Calculated properties

Q: What does GGA-PBE give for a neutral Te vacancy in Ba2OTe (space group C2/m) (under +0.75% of biaxial strain in the (11-20) plane (on the ordered crystal's own axes), 36-atom cell, from the pure elements) (remark: doubtful)?
A: The defect formation energy is 3.13 eV.

Task: estimate the LAK result for the neutral v_Cd defect in Cd1 Mg5 (space group C2/m) (36-atom cell, Mg-rich) (remark: doubtful: it includes the strain energy of another functional's geometry).
Answer: defect formation energy 1.00 eV